DFT results

[DFT-r2SCAN] AlN (wurtzite), La content 8.33% of all cation sites, La in alternate (0001) layers only, Al44La4N48 periodic cell, no epitaxial constraint, relaxed lattice: c-axis longitudinal speed of sound under open-circuit conditions = 10.02 km s⁻¹
[a mean-field microkinetic model on RPBE//rev-vdW-DF2 (worse than guessing on published processes)] thermal ALD of NiSi on Ni/Si-terminated NiSi(111) from NiCp(NO), then SiHCl3, then H2, doses: 10 Pa for 2 s then 100 Pa for 10 s then 100 Pa for 10 s, with 5 s purges (remark: this model missed its lab check; the model has no sink for the precursor's carbon, so any that stays limits growth; saturation is unsure, as dense layers rebuild the surface; no growth of NiSi, with solid SiO2 favoured; that may be false, as this functional puts deposition too far uphill; not yet steady): net Ni deposition per ALD cycle at 100 °C = 0.0081 atoms/nm², net Si deposition per ALD cycle at 100 °C = 0.00 atoms/nm², net Ni deposition per ALD cycle at 200 °C = 0.0073 atoms/nm², net Si deposition per ALD cycle at 200 °C = 0.00 atoms/nm²
[DFT-r2SCAN] interstitial Ti in amorphous Ru37Ta37N26, largest interstitial voids as initial sites, relaxed, arithmetic mean over sites (remark: not checked against measurements; a learned potential made the glass): heat of solution relative to bulk Ti = -0.91 eV
[LAK on r²SCAN geometries] amorphous In-Ga-Zn oxide (In:Ga:Zn = 2:2:1), O atom (neighbours Zn at 2.01 Å (which has 4 O), Ga at 2.09 Å (5 O), In at 2.16 Å (6 O), In at 2.31 Å (6 O); 2.51 Å from the defect) at interstitial H (charge 0; as H on metal; nearest metals Zn at 1.7 Å, Ga at 1.9 Å, In at 2.9 Å, Ga at 3.1 Å and In at 3.1 Å) (remark: a learned potential made the glass; the structure isn't a minimum in HSE06; this form is never the stable one in HSE06): isotropic component of the ¹⁷O hyperfine tensor = -27.3 MHz, ¹⁷O hyperfine tensor eigenvalue closest to zero = -5.7 MHz, principal value of A(¹⁷O) with the second-largest magnitude = -5.9 MHz, oxygen-17 principal hyperfine parameter A of largest magnitude = -70.3 MHz
[ωB97X-D3(BJ)] gaseous ZrFCl⁺, doublet, cation of: chlorofluorozirconium: zero-point vibrational energy (ZPVE) = 0.082 eV
[PBE0-D3(BJ)] the gas-phase reaction ZnI2 + H2S → ZnI(SH) + HI: imaginary frequency of the transition state (absolute value) = 118 1/cm, transition-state S-H bond length (bond being broken) = 2.006 Å, transition-state Zn-I bond length (bond being broken) = 2.962 Å, I-H distance of the forming bond at the TS = 1.724 Å, Zn-S distance of the forming bond at the TS = 2.231 Å
[transition-state theory on ωB97M-V//r²SCAN+rVV10] NH2/NH3-terminated AlN(0001), with NH2 on 3/4 and NH3 on 1/4 of the topmost Al atoms, butanethiol adsorbed, 1.00 nm² supercell, gas pressure 10 Pa (remark: not checked against measurements; the polar slab has an unscreened field): log10(equilibrium coverage) of the molecularly adsorbed species at 250 °C, as a fraction of sites and with reactions neglected = -8.2
[ωB97M-V//ωB97X-D3(BJ)] gas-phase ion-pair formation e⁻ + Si(CH2Ph)F3 → Si(CH2Ph)F2⁺ (rearranged) + F⁻ + e⁻ (remark: not checked against measurements): E_th (thermochemical, 0 K) = 10.36 eV